compound	symmetry	case	method	result
KBaBiUO₇ (001)	Imma	-	r2SCAN	γ_surf 1.03 J/m2
In₂AsP	I-42d	-	HSE06	computed band gap Eg 0.84 eV
LiSc₂Au	F-43m	-	r2SCAN	density 6.78 g/cm^3; decomposition energy ΔEd (compound minus competing phases) 238 meV atom⁻¹; E_coh 3.56 eV/atom
Sc₂Tc₃Si	R-3m	spin-orbit: if heavy	linear response in r2SCAN	electron-phonon coupling constant 0.40
Tl₃InTe₄	I-42m	temperature: 600, bands: hse06, carriers: electrons, doping: 19	AMSET without the carriers' screening of phonons (r2SCAN's bands fitted to HSE06's, with spin-orbit coupling)	thermoelectric power from AMSET for 10¹⁹ electrons/cm³ at 600 K -267 μV K⁻¹; n-type PF_max at 600 K calculated with AMSET 13.3 μW/(cm K²); maximum n-type power factor along the best axis at 600 K (AMSET) 17.5 μW/(cm K²); n-type power factor anisotropy at 600 K (AMSET, best-axis peak over worst-axis value at the same doping) 1.6; peak dimensionless figure of merit for electron carriers at 600 K with an assumed phonon thermal conductivity κph 0.56
CaHgO₂	C2/m	-	a fit to the RPA's screening (on r2SCAN's bands)	inverse range of the dielectric screening 1.36 Å⁻¹
RbY₄BiTe₄	R3m	-	r2SCAN+rVV10	B0 47 GPa
Ba₂BiAlTe₃Se₂	Cmc2₁	-	Meep, on r2SCAN with the gap of HSE06	wire grid polarizer contrast ratio at 248 nm 32.1 dB; 248 nm transmittance as a wire-grid polarizer 44 %
BaLaAlO₄	P2₁2₁2₁	-	HSE06	computed band gap Eg 6.07 eV
Na₃Ag₂AuS₃	Fddd	-	r2SCANh	enthalpy of formation -0.79 eV/atom
Li₄MgZn₁₂Al₁₂	I-43m	-	r2SCAN	density 4.34 g/cm^3; E_coh 2.48 eV/atom; density of states at the Fermi level 0.195 per eV per atom
MgZnSi2P4	P21	-	an optimally tuned hybrid with spin-orbit coupling	computed band gap Eg 2.39 eV